Computed values

NaRhF6(001) surface [Fm-3m], 4.2 Å film by HSE06 → EA 7.3 eV
Cs2AuBr7(100) surface [I4/mmm], 8.0 Å film by PBEsol → EA 5.0 eV
BeP2(001) surface [C2/c], 11.2 Å film by HSE06 → EA 3.5 eV
MgZn2O3(11-20) surface [P-3m1], 9.0 Å film by HSE12 → EA 3.3 eV
Rb2HOBr(010) surface [P21/m], 11.0 Å film by HLE17 → EA 1.5 eV
KTaN2(110) surface [I-42d], 8.2 Å film by sX-LDA → EA 2.6 eV
CsAlSe2(001) surface [C2/c], 22.2 Å film by MVS → EA 1.8 eV
Mg3Hg2Se5(100) surface [I-4m2], 8.5 Å film by BLYP+D3(BJ) → EA 4.0 eV